DFT results

r2SCAN+rVV10 gives C10H10Br8N2Sn (P-1, #2) an occupation n_5p per Sn atom of 1.3, a tin 5p band centre (filled states only, valence band top at zero) of -2.93 eV, an occupation n_2p per C atom of 2.8, a carbon 2p band centre (filled states only, valence band top at zero) of -5.37 eV, an occupation n_4p per Br atom of 5.3 and a bromine 4p band centre (filled states only, valence band top at zero) of -1.33 eV.

r2SCAN+U gives K2NiP2O6 (R-3m, #166) an occupation n_3p per K atom of 6.0, a potassium 3p band centre (filled states only, valence band top at zero) of -11.83 eV, an occupation n_3d per Ni atom of 8.2, a nickel 3d band centre (filled states only, valence band top at zero) of -2.86 eV, an occupation n_3p per P atom of 1.5 and a phosphorus 3p band centre (filled states only, valence band top at zero) of -5.40 eV.